With the RPA on the volume (on PBEsol's orbitals), we obtain for LiSbF₆ (R3̄) a RPA equilibrium volume of 12.74 Å3/atom.